DFT results

LDA predicts that Sc4PAsBi2 (space group Imma) (C2/m site ordering, fraction of unlike pairs = 62%) (remark: doubtful: it includes the strain energy of another functional's geometry) has an energy relative to the P2/m ordering with 46% unlike pairs of 48.73 meV/atom.

HSE06 predicts that Gd4SnPTe2 (space group Cmmm) (P2/m site ordering, fraction of unlike pairs = 62%) (remark: doubtful: it includes the strain energy of another functional's geometry) has an energy relative to the P2/m ordering with 46% unlike pairs of 53.74 meV/atom.

LDA gives K2SnHfSe4 (space group Imma) (remark: doubtful: it includes the strain energy of another functional's geometry) an energy relative to the P2/m ordering with 46% unlike pairs of 11.24 meV/atom.